First-principles data

formula	symmetry	functional	result
Pb₃Ti₂ZrO₉	P4/mmm, #123	PBEsol	hole mass (harmonic mean over directions) 0.419 m_e
MoTaTe₄	P-6m2, #187	rev-vdW-DF2	density 8.356 g/cm³; mean distance to the nearest neighbour 2.768 Å; lattice constant a 3.606 Å; lattice constant c 13.89 Å; mean distance from the Ta site to its 6 nearest neighbours 2.791 Å